First-principles data

PET-OMat-S (machine-learned potential) predicts that Mn2AuSi (space group No. 123) has a G_VRH of 35.99 GPa, an aggregate Young's modulus Y (VRH) of 98.11 GPa, an elastic stiffness c11 of 212.8 GPa, an elastic stiffness c12 of 80.54 GPa, an elastic stiffness c13 of 101.9 GPa and an elastic stiffness c33 of 120.0 GPa. PBE gives B3P2Sb (space group Imm2) a G_VRH of 127.2 GPa, an aggregate Young's modulus Y (VRH) of 291.1 GPa, a ν (Hill average) of 0.145, a HV (empirical estimate) of 19.20 GPa and a polycrystalline longitudinal elastic wave velocity vl of 8.360 km s⁻¹.